{"formula": "Tl₂AuPTe₄", "sg": "I4̄2m, No. 121", "xc": "r2SCAN+rVV10", "total magnetic moment per atom [μB per atom]": 0.00}